DFT results

[r2SCAN+rVV10] orthorhombic CsLaTeBr2 in Cmcm: conduction-band density-of-states effective mass = 1.1 m_e, effective conduction band density of states (300 K) = 3.1e+19 cm⁻³, energy difference between the first and second conduction bands = 1.50 eV, hole eff. mass = 11 m_e, m*_DOS,h = 12 m_e, valence band effective density of states Nv at 300 K = 9.9e+20 cm⁻³
[r²SCAN] cubic ZnAl3 in Pm-3m: Vzz(Zn) = 0.00 ×10²¹ V/m², Vzz(Al) = -0.60 ×10²¹ V/m², EFG asymmetry (Al) = 0.00, magnitude of CQ(Al) = 2.13 MHz, highest Al NQR frequency = 0.638 MHz
[r²SCAN] monoclinic Sr2Ir3Ga9 in C2/c: cell volume per atom = 17.6 Å³/atom
[r²SCAN] orthorhombic Y2Zn2Ga3 in Cmcm: mean ε2 over 800–2500 nm (interband only, no Drude term) = 28
[r²SCAN] Mg4Pt2AlGe in P-6m2: wavelength of the dip in reflectivity = 720 nm, R at the reflectance dip = 51 %
[r2SCAN+U] monoclinic Bi3Mn2O7 in Cm: electron effective mass = 1.10 m_e
[r2SCAN+rVV10] monoclinic TlIn2Ga3I6 in C2/m: electron occupation of the 6s subshell per thallium atom = 2.0, occupied Tl 6s band center relative to the valence band maximum = -5.09 eV, electron occupation of the 6p subshell per thallium atom = 1.0, electron occupation of the 5s subshell per indium atom = 1.9, occupied In 5s band center relative to the valence band maximum = -3.35 eV, electron occupation of the 5p subshell per indium atom = 1.0
[r²SCAN] monoclinic VNi8B2 in C2/m: optical dielectric constant (real part, 633 nm) = -8.2, imaginary part of the relative permittivity at 633 nm = 32
[r²SCAN] monoclinic La2PtGa2 in C2/m: optical dielectric constant (real part, 633 nm) = -3.6, imaginary part of the relative permittivity at 633 nm = 13
[r2SCAN+rVV10] monoclinic Ba8PdN2 in C2/m: hydrostatic bulk modulus = 7.2 GPa
[r²SCAN] La2AgZn2 in C2/m: electron occupation of the 3d subshell per zinc atom = 9.9, normalized first moment of the occupied Zn 3d projected density of states about EF = -7.31 eV
[r2SCAN+rVV10] monoclinic Fr2U3S8 in C2/m: electron m* (∥ b) = 0.78 m_e